## FePd15Bi4 (space group P4/mmm)
r2SCAN results
Fe 3d partial density of states at the Fermi level per eV per Fe atom: 1.00
Pd 4d partial density of states at the Fermi level per eV per Pd atom: 0.38
Bi 6s partial density of states at the Fermi level per eV per Bi atom: 0.043
Bi 6p partial density of states at the Fermi level per eV per Bi atom: 0.69